DFT results

crystal & case & theory & remark & shift in adsorption energy vs. the clean surface (positive if weaker) [eV] \\
\hline
SiH$_{3}$* on Mo(110) with C5H5 preadsorbed at 2.3 nm⁻² & slab cell with a surface area of 1.75 nm² & optB88-vdW//rev-vdW-DF2 & the same calculation in rev-vdW-DF2 missed its lab check on clean surfaces; the clean surface's cell may differ in width & -0.15 \\
SiH3SiH2 adsorbed on Ru(0001) precovered with 11.8 F per nm² & 1.02 nm² cell & RPBE//rev-vdW-DF2 & the same calculation in rev-vdW-DF2 missed its lab check on clean surfaces; an adsorbed state may be short-lived; an adsorbate has partly split & 3.16 \\
SiH$_{3}$CH$_{3}$* on Si-terminated NbSi$_{2}$(10$\bar{1}$2) precovered by N(CH$_{3}$)$_{2}$* at 3.9 nm⁻² & slab cell with a surface area of 1.53 nm² & r2SCAN+rVV10//rev-vdW-DF2 & the same calculation in rev-vdW-DF2 missed its lab check on clean surfaces; an adsorbed state may be short-lived; it binds differently on the clean surface & 0.60 \\
Ni(CH2CHCH2)Cp adsorbed on Al/Ni-terminated NiAl(110) precovered with 12.8 Al per nm² & slab cell with a surface area of 0.94 nm² & rev-vdW-DF2 & this method missed its lab check on clean surfaces; it binds differently on the clean surface & -1.35 \\
IrF6 adsorbed on Si-terminated IrSi(011) (axes b < a < c) precovered with 7.6 CH3 per nm² & slab cell with a surface area of 1.57 nm² & r2SCAN+rVV10//rev-vdW-DF2 & the same calculation in rev-vdW-DF2 missed its lab check on clean surfaces; the layer rearranges into a higher form than its reference, and a lower one may exist; it may split as it lands & 1.47 \\
COOH adsorbed on Ir(111) precovered with 1.9 acac per nm² & 1.61 nm² cell, acac: acetylacetonate & r2SCAN+rVV10//rev-vdW-DF2 & the same calculation in rev-vdW-DF2 missed its lab check on clean surfaces; the clean surface's cell may differ in width & -0.19 \\
atomic H adsorbed on Si-terminated CoSi2(111) precovered with 3.4 acac per nm² & 1.49 nm² cell, acac: acetylacetonate & RPBE//rev-vdW-DF2 & the same calculation in rev-vdW-DF2 missed its lab check on clean surfaces; the surface itself rearranges; the layer rearranges into a lower form than its reference; the clean surface's cell may differ in width & 0.19 \\
Pt(CH3)2(CO)2 adsorbed on Si-terminated PtSi(011) (axes b < a < c) precovered with 5.7 Cl per nm² & 1.58 nm² cell & optB88-vdW//rev-vdW-DF2 & the same calculation in rev-vdW-DF2 missed its lab check on clean surfaces; the surface itself rearranges; it may split as it lands; it binds differently on the clean surface & 0.89 \\
Co(iPr-amd)2 adsorbed on Co/Si-terminated CoSi(100) precovered with 14.1 Si per nm² & 1.56 nm² cell, iPr-amd: N,N'-diisopropylacetamidinate & RPBE//rev-vdW-DF2 & the same calculation in rev-vdW-DF2 missed its lab check on clean surfaces; close to its periodic image, so may depend on the cell's size; the clean surface was searched harder than the layer; may be bound too weakly, as this method favours another spin; it binds differently on the clean surface & 0.84 \\
MoBr$_{4}$* on Si-terminated Mo$_{3}$Si(110) precovered by CH$_{3}$* at 7.4 nm⁻² & slab cell with a surface area of 1.35 nm² & optB88-vdW//rev-vdW-DF2 & the same calculation in rev-vdW-DF2 missed its lab check on clean surfaces; it may split as it lands; the layer has a lower arrangement that the search missed; it binds differently on the clean surface & 2.91 \\
Rh(hfac)(CO)2 adsorbed on Rh(211) precovered with 10.1 H per nm² & 1.78 nm² cell, hfac: hexafluoroacetylacetonate & RPBE//rev-vdW-DF2 & the same calculation in rev-vdW-DF2 missed its lab check on clean surfaces; it binds differently on the clean surface & 1.58 \\
Sc(Me-amd)3 adsorbed on Al/Sc-terminated Al3Sc(111) precovered with 2.0 Me-amd per nm² & 2.03 nm² cell, Me-amd: N,N'-dimethylacetamidinate & r2SCAN+rVV10//rev-vdW-DF2 & the same calculation in rev-vdW-DF2 missed its lab check on clean surfaces; it binds differently on the clean surface & 1.88 \\
WOCl3 adsorbed on Si-terminated tetragonal WSi2(112) precovered with 14.5 Si per nm² & 1.24 nm² cell & optB88-vdW//rev-vdW-DF2 & the same calculation in rev-vdW-DF2 missed its lab check on clean surfaces; the surface itself rearranges; the layer rearranges into a lower form than its reference; an adsorbed state may be short-lived; the search may have missed a lower arrangement of the layer & 0.41 \\
adsorbed SiHCl$_{2}$ on tetragonal MoSi$_{2}$(112) (Si termination, 6.5 Br/nm² preadsorbed) & slab cell with a surface area of 1.24 nm² & r2SCAN+rVV10//rev-vdW-DF2 & the same calculation in rev-vdW-DF2 missed its lab check on clean surfaces; the surface itself rearranges; the layer rearranges into a higher form than its reference, and a lower one may exist; an adsorbed state may be short-lived; the layer has a lower arrangement that the search missed & 0.86 \\
Al(CH$_{3}$)$_{2}$* on Al-terminated Al$_{3}$Ta(110) precovered by CH$_{3}$O* at 8.6 nm⁻² & slab cell with a surface area of 1.4 nm² & r2SCAN+rVV10//rev-vdW-DF2 & the same calculation in rev-vdW-DF2 missed its lab check on clean surfaces; the surface itself rearranges; the layer rearranges into a higher form than its reference, and a lower one may exist; an adsorbed state may be short-lived; the layer has a lower arrangement that the search missed; it binds differently on the clean surface & 0.42 \\
SiH2Cl2 adsorbed on Ni-terminated δ-Ni2Si(100) (axes b < a < c) precovered with 13.4 Si per nm² & 1.05 nm² cell & r2SCAN+rVV10//rev-vdW-DF2 & the same calculation in rev-vdW-DF2 missed its lab check on clean surfaces; it may split as it lands; it binds differently on the clean surface & 1.72 \\
Ru(C6H6)(chd) adsorbed on Al-terminated RuAl(100) precovered with 16.1 H per nm² & 1.61 nm² cell, chd: 1,3-cyclohexadiene & RPBE//rev-vdW-DF2 & the same calculation in rev-vdW-DF2 missed its lab check on clean surfaces; it binds differently on the clean surface & -0.29 \\
TiCpCl3 adsorbed on Al-terminated γ-TiAl(110) precovered with 6.6 H per nm² & slab cell with a surface area of 1.37 nm² & RPBE//rev-vdW-DF2 & the same calculation in rev-vdW-DF2 missed its lab check on clean surfaces; the layer rearranges into a lower form than its reference; may include the slab's own magnetism; it binds differently on the clean surface & -0.44 \\
Ni(dmap)2 adsorbed on Ni/Si-terminated NiSi(111) precovered with 13.0 Si per nm² & 1.54 nm² cell, dmap: 1-dimethylamino-2-propoxide & RPBE//rev-vdW-DF2 & the same calculation in rev-vdW-DF2 missed its lab check on clean surfaces; an adsorbed state may be short-lived; the search may have missed a lower arrangement of the layer; the clean surface was searched harder than the layer; it binds differently on the clean surface & 2.47 \\
TiCpCl3 adsorbed on Si-terminated C54-TiSi2(111) precovered with 3.3 (Cp) per nm² & 1.82 nm² cell & optB88-vdW//rev-vdW-DF2 & the same calculation in rev-vdW-DF2 missed its lab check on clean surfaces; the clean surface's cell may differ in width & -0.14 \\
RhCl3 adsorbed on Si-terminated MnP-structured RhSi(011) (b < a < c) precovered with 15.2 H nm⁻² & surface cell area 1.58 nm² & RPBE//rev-vdW-DF2 & the same calculation in rev-vdW-DF2 missed its lab check on clean surfaces; an adsorbed state may be short-lived; it may split as it lands & 1.01 \\